Calculated properties

r2SCAN+rVV10 predicts that NbCs$_3$Te$_4$ (space group Pnma, No. 62) has a G of 6 GPa and a Young's modulus of 15 GPa.
DFT-r2SCAN gives the (11-28) surface of LuTaP2 (space group P63/mmc) a specific surface energy of 1.73 J m-2.
DFT-r2SCAN gives AlLaN$_2$ (space group I-42d, No. 122) a magnetization M of 0.00 μ_B/atom.
TASK predicts that BN (boron nitride) (space group F-43m, No. 216) has a computed energy difference ΔE$_g$ between the smallest direct and fundamental band gaps in TASK of 4.90 eV.
Boltzmann equation in r2SCAN+rVV10 predicts that BeMgS$_2$ (space group I-42d, No. 122) (temperature: 300, grain: 20) has an average κ$_L$ at room temperature (BTE, r2SCAN) of 24.07 W/(m K), a r2SCAN BTE phonon thermal conductivity κ$_{ph}$ in the direction of poorest heat conduction at room temperature of 21.24 W/(m K), a ratio of κ$_L$ in the most conductive direction to that in the least conductive at room temperature (Boltzmann transport, r²SCAN) of 1.20, a mean phonon Γ/ω at room temperature (r2SCAN BTE) of 0.58 %, a relative coherence contribution to the lattice thermal conductivity at room temperature (BTE, r2SCAN) of 1.02 % and an average κ$_{lat}$ (r2SCAN+vdW, 300 K, grain size 20 nm) of 6.3 W/(m K).
r2SCAN+rVV10 gives BaAs$_2$O$_6$ (space group C2, No. 5) a ρ$_{calc}$ of 4.86 g cm⁻³, a signed distance to the hull of all other phases (positive above) of 114 meV per atom and a cohesive energy (E$_{coh}$) of 4.69 eV per atom.
r2SCAN+rVV10 gives HfTb$_3$S$_6$ (space group P2$_1$/m, No. 11) a current spin polarisation (positive for majority spin) of 0.00 %, a √⟨v_F²⟩ of 2.34 10⁵ m/s, a minimum plasma frequency over all directions of 0.69 eV, a ρλ of 68.6 10⁻¹⁶ Ω m², a ρλ figure of merit along the optimum axis of 36.0 10⁻¹⁶ Ω m² and a ρλ along the worst axis of 264.8 10⁻¹⁶ Ω m².
B3LYP predicts that Ti9Sn4O26 (space group C2/m) has an optical dielectric constant of 4.69, a min. optical phonon freq. (Γ point) of -83 1/cm and a highest phonon frequency at Γ with the non-analytical term correction of 783 1/cm.
DFT-r2SCAN predicts that the (110) surface plane of chalcopyrite zinc germanium diarsenide has a specific surface energy of 0.71 J m-2.
DFT-r2SCAN predicts that CoNi6Cu (space group Fm-3m) has an enthalpy of formation of 0.03 eV per atom.
DFT-r2SCAN gives SrTeO$_3$ (strontium tellurite) (space group C2/m, No. 12) (temperature: 300, grain: 20) a 4ph scattering rate Γ$_{4ph}$ normalised by the total rate for heat-carrying modes at room temperature (BTE with r2SCAN force constants) of 15.0 % and a phonon mean free path at which the normalized cumulative κ$_L$ reaches 0.5 (BTE with r2SCAN, T = 300 K) of 25.3 nm.
DFT-r2SCAN predicts that RuTiYO$_6$ (space group Pmn2$_1$, No. 31) has a ρ$_{calc}$ of 5.42 g cm⁻³, a signed distance to the hull of all other phases (positive above) of -24 meV per atom and a cohesive energy (E$_{coh}$) of 6.24 eV per atom.
r2SCAN+U, Reuss's bound at 300 K predicts that MoPb$_2$O$_4$ (space group P-42$_1$c, No. 114) has a B$_{Reuss}$ at room temperature at the r2SCAN+U level of 40.9 GPa.
DFT-r2SCAN predicts that the (015) surface plane of W$_3$Nb (space group Immm, No. 71) has an electron work function of 4.08 eV.
r2SCAN+rVV10 predicts that Ta$_2$AcO$_6$ (space group Cmmm, No. 65) has a ρ$_{calc}$ of 8.94 g cm⁻³, a cohesive energy (E$_{coh}$) of 7.51 eV per atom and a DOS at E$_F$ of 0.22 per eV per atom.
r2SCAN+rVV10 gives Te2Se (space group P31) an enthalpy of formation of 0.00 eV per atom.
r2SCAN, with independent particles gives Ta$_4$AlS$_8$ (space group F-43m, No. 216) a film extinction coefficient at 193 nm of 1.90, a film refractive index at 193 nm of 2.99 and a thickness for OD 3 at 193 nm of 53 nm.
r2SCAN+U gives NiCsO$_2$ (space group Cmce, No. 64) a ρ$_{calc}$ of 4.92 g cm⁻³.
DFT-PBEsol predicts that Ca5Tm10H4O10F16 (space group P-3m1) (remark: 4f moments left out) has a magnetization M of 0.00 μ_B/atom.
DFT-HSE06 gives fluoborite (Mg$_3$BO$_3$F$_3$) a computed direct gap E$_g$^dir of 7.65 eV.
DFT-r2SCAN gives ThH2S (space group Pmmn) a magnetization M of 0.00 μ_B/atom.
r2SCAN+rVV10 gives Os2O2Br5 (space group Cmmm) an enthalpy of formation of -0.45 eV per atom.
DFT-PBEsol predicts that V$_2$NaTe$_4$ (space group C2/m, No. 12) has a magnetization M of 0.00 μ_B/atom.
r2SCAN+rVV10 predicts that Ta$_5$As$_4$ (space group I4/m, No. 87) has a ρλ of 29.6 10⁻¹⁶ Ω m², a ρλ figure of merit along the optimum axis of 19.1 10⁻¹⁶ Ω m², a ρλ along the worst axis of 40.6 10⁻¹⁶ Ω m² and a current spin polarisation (positive for majority spin) of 0.00 %.
r2SCAN+U predicts that TiNiNa$_2$O$_4$ (space group Pbcm, No. 57) (remark: without LO-TO splitting) has a highest-frequency Γ mode without LO–TO splitting of 667 1/cm.
HSE06+D3 predicts that BeMgP$_2$S$_6$ (space group P-31c, No. 163) has a magnetization M of 0.00 μ_B/atom.
DFT-r2SCAN predicts that Sc3SeS3 (space group Cm) has a mean atomic volume of 20.7 Å3/atom.
DFT-r2SCAN gives BeB$_2$CN$_4$ (space group I-4, No. 82) a magnetization M of 0.00 μ_B/atom.
Experiment gives GaN (P63mc) a band gap of 3.39 eV (bulk). DFT-HSE06 gives GaN (gallium mononitride) (space group P3m1, No. 156) a computed bandgap energy of 2.47 eV.
DFT-HSE06 gives KYMg2S4 (space group P-3m1) a computed bandgap energy of 3.58 eV.
DFT-r2SCAN predicts that Ga$_2$BaSiS$_6$ (space group P1, No. 1) has a magnetization M of 0.00 μ_B/atom.
r2SCAN+rVV10 predicts that Al$_2$MgSiN$_4$ (space group Cmc2$_1$, No. 36) has a magnetization M of 0.00 μ_B/atom.